Computed values

| Formula | Theory | Nearest Cu neighbor distance in the transition-state geometry of the most favorable hop [Å] | hTS of the easiest hop (zero at the clean surface's outermost atom) [Å] | Bader charge at the transition state for the most favourable hop [e] | Adatom spin moment magnitude (Hirshfeld) at the lowest-barrier hopping saddle point [μB] |
|---|---|---|---|---|---|
| individual Au adatom on Cu(100) at +1.5% (tensile) in-plane biaxial strain | r²SCAN+rVV10 | 2.43 | 1.99 | -0.37 | 0.00 |